{"compound": "a regular Al-O bond near the interface of SiO2 on the polar faces of Al0.25Ga0.75N", "system": "0.1 Å into the amorphous SiO2 from interface 1, the metal face, (0001), of Al0.25Ga0.75N against SiO2, total charge 0, reaction: Al-O + H2 → Al-H + H-O", "method": "r2SCAN+rVV10", "remark": "one path at one site in one model; not checked against measurements", "ΔETS vs. neutral site + H2(g) [eV]": 0.67, "final-state energy relative to the isolated neutral site and gas-phase H2 [eV]": 0.61}
{"compound": "an O vacancy near the interface of amorphous Y2O3 on amorphous SiO2", "system": "1.3 Å into the amorphous Y2O3 from interface 1, total charge 0, reaction: among the atoms of the O vacancy + H2, a step that breaks Y-O, Y-H, Y-O and Y-H and forms Y-H, Y-O, Y-H and Y-H", "method": "r2SCAN+rVV10", "remark": "one path at one site in one model; a more direct path may be much lower; an end point may not be fully relaxed; more than one step, with one saddle converged; not checked against measurements", "ΔETS vs. neutral site + H2(g) [eV]": -0.62}
{"compound": "missing O atom near the interface of La-doped HfO2/SiO2 on an Si(001) substrate", "system": "4.8 Å into the amorphous HfO2 from interface 2, the first interface of SiO2 with HfO2, total charge 0, reaction: the O vacancy + H2 → 2 H on its cations", "method": "r2SCAN+rVV10", "remark": "one path at one site in one model; not checked against measurements", "ΔETS vs. neutral site + H2(g) [eV]": 0.21, "final-state energy relative to the isolated neutral site and gas-phase H2 [eV]": -2.04}